{"formula": "(110)-oriented silicon with hydrogen surface termination outside the reaction site", "case": "cell's unreacted Si-H bonds (9, held in place) around the step SiH2CH3* → SiH* + CH4(g) (at two bonded surface atoms (Si-SiH2CH3 and Si-H)), simulation cell of 1.3 nm²", "xc": "PBEsol Born charges", "remark": "not checked against measurements; the product may have lower forms; rough, from few k-points", "total IR absorption intensity of these bonds' stretches in the step's product state (E-field along the surface normal) [km/mol]": 49}